Computed values

compound	symmetry	system	functional	lowest optical phonon at the zone centre (negative if imaginary) [cm⁻¹]
SnPb2CGe2	I-4m2	shear strain of +3.6% between the [001] and [110] directions	PBEsol	33.58